SrCu2Se2 in C2/c
functional: DFT (PBEsol)
G_Hill: 15.76 GPa
Young's modulus (Voigt–Reuss–Hill average): 42.97 GPa
ν_VRH: 0.363
isotropic aggregate VP: 3.636 km s⁻¹
S-wave velocity of the polycrystalline material: 1.684 km s⁻¹

ordered K0.25Rb0.75I in Cmmm
functional: DFT (PBEsol)
G_Hill: 5.44 GPa
Young's modulus (Voigt–Reuss–Hill average): 14.08 GPa
ν_VRH: 0.293
isotropic aggregate VP: 2.295 km s⁻¹
S-wave velocity of the polycrystalline material: 1.242 km s⁻¹